First-principles data

Crystal & System & Functional & Remark & WF after adsorption [eV] \\
\hline
(2×2)-O_fcc/Ir(111) at θ_O = 0.25 & reacted H2 (split into 2 × H (on Ir)), adsorbed at a surface density of 0.98 × 10¹⁴ per cm² & r²SCAN on r²SCAN+rVV10 geometries & other products may be lower & 5.72 \\